We ran r²SCAN on AlB$_{4}$Mg (131) (No. 65) and found that its surface energy is 2.0 J/m2.